First-principles data

polar orthorhombic (Pca21) ZrO2 with Sn on 6.25% of the cation sites, clamped to the polar phase's (111) plane at 0% biaxial strain, in its own lowest orientation, one quasi-random Zr30Sn2O64 cell; r²SCAN+rVV10; mean Bader charge of Sn: 2.60 e; mean Bader charge of Zr: 2.69 e; mean Bader charge of O: -1.34 e